Calculations on Cs2SnF4I2 (I4/mmm) with r²SCAN yield a computed Eg^dir of 3.307 eV.
With HSE, we obtain for Al4 Cd1 Sb4 Se1 (No. 160) (+2.4% [11-20] uniaxial strain) a computed Eg^dir of 1.447 eV, an E_strain of 3.955 meV per atom and an axial stress under uniaxial loading (tensile positive) of 1.821 GPa.